Simulation summary

nevskite (BiSe) [P-3m1], -0.75% uniaxial strain along [1-100]; CAM-B3LYP; calculated band gap: 0.17 eV